Simulation summary

Calculations on Ba-site Ca (8-fold site) in β-barium orthotitanate (1 in 8) with MACE-MPA-0 (machine-learned potential) yield a substitutional energy of 0.17 eV.